Simulation summary

Compound; Case; Functional; Remark; log10(net TOF / s⁻¹) at 250 °C, without competing reactions; log10(net TOF / s⁻¹) at 400 °C, without competing reactions; log10(net TOF / s⁻¹) at 550 °C, without competing reactions
amorphous SiO2 with 4.1 OH/nm²; "reaction O-H* + MoO2Cl2 → O-MoO2Cl* + HCl at a full inhibitor layer of acetylacetone (enol) (bound by Hacac → C5H7O2* + H*; 0.7 per nm²), 1.45 nm² cell, gas at 10 Pa"; transition-state theory on rev-vdW-DF2//r2SCAN+rVV10; "not checked against measurements; one patch of a glass that a learned potential made; the slab has a lower form; with estimated vibrations"; 0.3; 0.2; 0.1